With r2SCAN+rVV10, we obtain for an unsupported 8-cation-layer (001) slab cleaved from ferroelectric o-Hf0.5Zr0.5O2 (Pca21) (bulk polarization along c, layer-by-layer Hf/Zr ordering, no adsorbates, face labels follow the as-cut polarization) (remark: not checked against measurements; the film left that phase as it relaxed, and what it became depends on the search) a mean cation Bader charge in cation layer 1 (counted from the polarization's positive face) of 2.59 e, a mean cation Bader charge in cation layer 2 (counted from the polarization's positive face) of 2.64 e, a mean cation Bader charge in cation layer 3 (counted from the polarization's positive face) of 2.66 e, a mean cation Bader charge in cation layer 4 (counted from the polarization's positive face) of 2.66 e, a mean cation Bader charge in cation layer 5 (counted from the polarization's positive face) of 2.66 e and a mean cation Bader charge in cation layer 6 (counted from the polarization's positive face) of 2.66 e.

Calculations on a free-standing (111) film of 8 cation layers cut from cubic (Fm-3m) ZrO2 (bare, held to its symmetry) with r2SCAN+rVV10 (remark: not checked against measurements; keeps its phase only while its symmetry is held) yield a mean cation Bader charge in cation layer 1 (counted from the surface, mean of both faces) of 2.69 e, a mean cation Bader charge in cation layer 2 (counted from the surface, mean of both faces) of 2.72 e, a mean cation Bader charge in cation layer 3 (counted from the surface, mean of both faces) of 2.72 e and a mean cation Bader charge in cation layer 4 (counted from the surface, mean of both faces) of 2.72 e.